DFT results

1. the first transition state in the aqueous cleavage of the W-O bond of WO2(OH)-OWO2OH (a cluster model of WO3) by H3PO4, 2 further explicit waters, etchant at 1 mol/L, a path on which the metal first binds the new group; at this point: W-O forms: B3LYP-D4/C-PCM length of the W–O bond to the leaving group 1.839 Å, imaginary frequency magnitude 60 cm-1, forming W–O bond distance 2.996 Å, entering group–reaction centre–leaving group angle 79 deg
2. gas-phase protonolysis WOF₄ + CH₃C(O)OH → WO(CH₃C(O)O)F₃ + HF: ωB97X-D3(BJ) length of the newly formed W–O bond in the first product 2.02 Å, Mayer bond order of the new W-O bond in the first product 1.10, Hirshfeld charge q(W) in the first product 0.92 e, distance between the newly bonded H and F atoms in the second product 0.93 Å, Mayer bond order of the new H-F bond in the second product 0.97
3. gaseous WO2(NEt2)2, name: bis(diethylamido)dioxotungsten: ωB97X-D3(BJ) W–O interatomic distance (central atom to ligand) 1.717 Å, W–N interatomic distance (central atom to ligand) 1.935 Å, ∠N–W–N 109 deg, minimum N-W-O angle 107 deg, max. bond angle N-W-O 109 deg, ∠O–W–O 115 deg
4. 2nd TS of W-O scission in WO₃ wet etching (etchant HCl, water solvent, cluster model WO₂(OH)-OWO₂OH), 3 further explicit waters, etchant at 1 mol/L, its parts already together, a path on which the metal first binds the new group; at this point: W-O breaks: B3LYP-D4/C-PCM length of the W–O bond to the leaving group 3.305 Å, imaginary frequency magnitude 34 cm-1